First-principles data

1. amorphous TiO2 with 4.1 OH per nm², reaction O-H* + RuCp2 → O-Ru(C5H5)* + CpH (RuCp2 = bis(cyclopentadienyl)ruthenium), 1.46 nm² cell: r²SCAN+rVV10 (remark: not checked against measurements; one patch of a glass that a learned potential made) reaction energy from the separated reactants to the adsorbed products 0.45 eV, reaction energy between isolated reactants and isolated products 0.92 eV, by-product desorption energy 0.48 eV
2. the gas-phase dissociative ionization e⁻ + SnMe2Br2 → SnMeBr2 + CH3⁺ + 2 e⁻: r²SCAN-D4//ωB97X-D3(BJ) (remark: not checked against measurements) thermochemical onset at 0 K 12.69 eV
3. transition state of the gas-phase reaction Al(CH3CH(CH3)O)(CH3)2 + HOSiH2OSiH2OH → Al(OSiH2OSiH2OH)(CH3CH(CH3)O)(CH3) + CH4, singlet path, step 2 of 2; path: direct proton transfer from the second OH; second reactant: a molecular model of a pair of neighbouring silanols; surface modeled: silica: ωB97X-D3(BJ) r_Al–O (bond formed during the reaction) 1.90 angstrom, Al-O Mayer bond order (bond formed by the reaction) 0.62, r_H–C (bond formed during the reaction) 1.10 angstrom, H-C Mayer bond order (bond formed by the reaction) 0.99, r_H–O (bond formed during the reaction) 1.23 angstrom, H-O Mayer bond order (bond formed by the reaction) 0.44
4. M-phase (P21/c) ZrO2 (-101) film with 8 layers of metal ions and vacuum on both sides, HF uptake: 3 per 35 Å² per face: one-shot HSE06 on r²SCAN+rVV10 orbitals and geometries (remark: not checked against measurements; sensitive to the arrangement of H; the k-mesh can miss a band edge) mean electron affinity χ of the two faces, referenced to the bulk conduction band minimum 3.39 eV
5. the reaction Mo(CH2CHCH2)* + H* → Mo* + CH3CHCH2* on Mo(321): rev-vdW-DF2 (remark: this method missed its lab check; the saddle is only one stage's, and another may be higher; DFT didn't follow the whole path) activation energy Ea (reference: reactants adsorbed separately) 1.20 eV
6. H-terminated Si(110) (one H per top-layer Si atom), reaction B2H6 → B2H5* + H* (opening one of the surface's Si-Si bonds), lateral cell area 1.25 nm², under 10 Pa of gas: transition-state theory on r²SCAN+rVV10 (remark: this method missed its lab check on sticking probabilities; with estimated vibrations) log10(net TOF / s⁻¹) at 150 °C, without competing reactions -29.4, log10(net TOF / s⁻¹) at 250 °C, without competing reactions -23.4, log10(net TOF / s⁻¹) at 350 °C, without competing reactions -19.4, log10(net TOF / s⁻¹) at 450 °C, without competing reactions -16.4
7. a single Cu adatom on Ta(110) with Ir in a quarter of its top layer: r²SCAN+rVV10 (remark: not checked against measurements; the added element's arrangement is assumed) minimum activation energy for surface diffusion by hopping 0.525 eV
8. SiF4 on trimethylsilylated α-cristobalite SiO2(101) (2.4 OSiMe3 and 2.4 OH per nm²), not dissociated, surface concentration 0.61E14 cm-2: rev-vdW-DF2//r²SCAN+rVV10 (remark: not checked against measurements; one of several forms of this termination; at best metastable, as a reacted form is lower in r2SCAN+rVV10) adsorption energy, defined as E(adsorbate/surface) − E(surface) − E(free adsorbate) -0.28 eV
9. clean Ge(100)-p(2×2) with buckled dimers, surface Ge atom (bonded to 4 Ge, and to Hf of the adsorbate; 1.7 Å below the adsorbate-free surface's top heavy atom) beside the adsorbed product of the step HfCl4 → HfCl3* + Cl*, at a coverage of 0.78/nm²: PBEsol ΔSCF on r²SCAN+rVV10 geometries (remark: its lab check passed, but had no case like this; a 3p hole stands in for the 3d one; the product may have lower forms) Ge 3d5/2 core-level binding energy (CLBE, from the surface's pre-adsorption vacuum level, aligned to one measured peak) 33.82 eV, ΔEB(Ge 3d5/2) relative to the substrate line -0.01 eV
10. the gas-phase reaction Cu(nacnac)(SMe2) → Cu(nacnac) + Me2S, nacnac: N,N'-dimethyl-2,4-pentanediiminato: a collision-limit estimate on PBE0-D3(BJ) (remark: not checked against measurements) log10 of an upper bound on the high-pressure rate constant in s⁻¹ at 200 °C 7.1, log10 of an upper bound on the high-pressure rate constant in s⁻¹ at 300 °C 9.0, log10 of an upper bound on the high-pressure rate constant in s⁻¹ at 400 °C 10.4
11. the gas-phase ion-pair formation e⁻ + CH2NHMe → CH3NHCH⁺ + H⁻ + e⁻, parent molecule: methylaminomethyl radical: CCSD(T)//ωB97X-D3(BJ) (remark: not checked against measurements) thermochemical onset at 0 K 10.07 eV
12. surface reaction Mo(HCl)(NH)Cl2(ads) → Mo(NH)Cl2(ads) + HCl(ads) on Mo/N-terminated β-Mo2N(001): harmonic transition-state theory on rev-vdW-DF2 (remark: this method missed its lab check on barriers) log10(k1/s⁻¹), forward step, T = 200 °C 11.1, log10(k1/s⁻¹), forward step, T = 300 °C 11.5, log10(k1/s⁻¹), forward step, T = 400 °C 11.9, log10 of the reverse rate constant in s⁻¹ at 300 °C, per site at unit coverages 9.1
13. wurtzite GaN with Sc on 41.7% of the cation sites, (0001) film at 0% biaxial strain, one quasi-random Ga28Sc20N48 cell, uniform polarization reversal through the layered hexagonal structure: r²SCAN+rVV10 spontaneous polarization Ps (half the switched charge along c) 111.4 μC/cm2, average anion displacement relative to the cations 1.141 angstrom, path-averaged dynamical charge of the anion -3.04 e
14. gaseous bis(acetylacetonato)tin (Sn(acac)2), Sn atom (bonded to 4 O), isolated-molecule calculation: HSE06 ΔSCF on r²SCAN+rVV10 geometries (remark: its calibration, in a metal, may not carry over) Sn 3d5/2 BE (vs. E_vac, one-point calibration to experiment) 492.02 eV
15. the reaction cyclo[CH2CH2CH2CHCHCH]* → chd* + H* on Cu(111), chd: 1,3-cyclohexadiene: rev-vdW-DF2 TS C···H distance (bond cleavage) 1.63 angstrom, magnitude of the imaginary vibrational wavenumber at the saddle point, slab kept rigid 836 cm⁻¹, net charge on the adsorbate at the saddle point (Bader partitioning) -0.25 e, ΔE_ZPE‡ for the forward reaction -0.17 eV
16. amorphous InGaO_x (In/Ga = 1/2), O atom (bonded to 1 In and 2 Ga at 1.86 to 2.14 Å), defect-free, melt-quenched sample 2: r²SCAN with semicore states (remark: such values missed their lab check; a learned potential made the glass) electric quadrupole coupling constant C_Q of the O-17 nucleus 3.23 MHz
17. wurtzite AlN (space group P63mc), interstitial Pd: r²SCAN with HSE06 band edges (remark: a lower state may be missing; less sure for a partly filled d or f shell; an unsure finite-size correction; the host's gap may be too narrow) (3+/2+) CTL above the VBM 0.46 eV, (3+/2+) CTL below the CBM 5.13 eV, (2+/+) CTL above the VBM 1.50 eV, (2+/+) CTL below the CBM 4.10 eV
18. pseudomorphic Ti overlayer on Ir(110), 2 atomic layers: r²SCAN+rVV10 work function, φ 3.26 eV, shortest interfacial bond length to substrate Ir 2.66 angstrom, Bader charge per atom in the first layer 0.83 e, magnitude of the Hirshfeld spin population N↑ − N↓ per atom in the top layer 0.24 μ_B, d-band center of the top layer relative to the Fermi level 1.12 eV
19. a free-standing (001) film of 6 cation layers cut from monoclinic (P21/c) HfO2, with 1 × (3 O replaced by 2 N) on each face per 26 Å² cell: r²SCAN+rVV10 (remark: the same calculation in HSE06 missed its lab check; the k-mesh can miss a band edge) ionisation energy from the bulk band edge (mean of both faces) 8.09 eV
20. gas-phase reaction ZnMe(OEt) → ZnHMe + MeCHO: ωB97M(2)//PBE0-D3(BJ) (remark: not checked against measurements) 298 K reaction enthalpy 104.2 kJ mol⁻¹
21. epsilon-TiH2: optB88-vdW//rev-vdW-DF2 (remark: not checked against measurements) ΔHf(298 K) from Ti(s) and H2(g, 1 bar), harmonic approximation -0.489 eV per atom
22. calcium and titanium co-doped GaN, rocksalt phase, at 12.5% and 12.5% of the cation sites, respectively, no applied stress, one SQS realization with cell contents Ga36Ca6Ti6N48: r²SCAN+rVV10 (remark: this method missed its lab check) ΔE relative to wurtzite 504.9 meV per formula unit
23. non-crystalline InGaZnO4, O atom (bonded to 1 In and 2 Ga; 3.12 Å from the defect) at an O vacancy holding one H (charge -1; as H on metal; the missing O was bonded to 1 In, 1 Ga and 2 Zn; nearest metals Ga at 2.0 Å, In at 2.1 Å, Zn at 2.3 Å, Zn at 2.4 Å and In at 3.6 Å): r2SCAN meta-GGA (remark: not checked against measurements; a learned potential made the glass; it may ionize in a larger cell; metals trap two of the electrons, and in HSE06 such forms are almost never as stable as charge +1; without the cell's charged background, about 0.2 eV higher per unit of positive charge; with the core hole its sign may differ) initial-state contribution to the O 1s binding energy shift from the average over O atoms in the defect-free film 0.16 eV, defect-induced initial-state shift in the O 1s binding energy of the same atom 0.07 eV
24. gas-phase dissociative electron attachment e⁻ + GeMe(OH)2 → Ge(OH)2⁻ + CH3: CCSD(T)//ωB97X-D3(BJ) (remark: not checked against measurements) thermochemical onset at 0 K 0.91 eV